- Ti3O4 (Fmm2): HSE06 maximum magnitude of the atomic-sphere moment μ(Ti) 0.82 μB